DFT results

Within HSEsol, TiZnAl (P$\bar{6}$m2) (in the TiZnGa lattice) is found to have a calculated band gap of 0.0 eV. V2MoCo9 (P-3m1) was studied in HSE06, where its calculated band gap equals 0.0 eV. Zr6PtSb2 (P-62m) was studied in PBEsol, where its calculated band gap equals 0.0 eV. Within optB88-vdW, Cd$_2$Sn$_2$S$_3$Se (R3m) is found to have a calculated band gap of 0.2 eV.